Simulation summary

AsBiP2Sn2Zn2 [C2] by hybrid DFT (HSE06) (remark: doubtful: it includes the strain energy of another functional's geometry) → energy of mixing ΔE_mix (reference states: Zn2Sn2P3As and Zn2Sn2Bi3As, both in space group C2) 41.77 meV atom⁻¹